Calculated properties

LAK with a full core hole on r²SCAN geometries predicts that an O atom (of a hydroxyl; neighbours Zn at 2.09 Å (which has 4 O), In at 2.18 Å (5 O), In at 2.23 Å (5 O); H at 1.027 Å; 1.03 Å from the defect) at interstitial H (charge +1; as a hydroxyl; nearest metals In at 2.4 Å, In at 2.6 Å, Zn at 2.8 Å, Zn at 2.8 Å and Ga at 2.8 Å) in melt-quenched amorphous InGaZnO$_{4}$ (quench rate 270 K/ps) (remark: such values missed their lab check; a learned potential made the glass) has a chemical shift of the O K absorption edge onset vs. the same atom with the defect absent of 1.92 eV and a shift of the intensity-weighted mean energy of the O K-edge absorption vs. the same atom with the defect absent of 0.95 eV.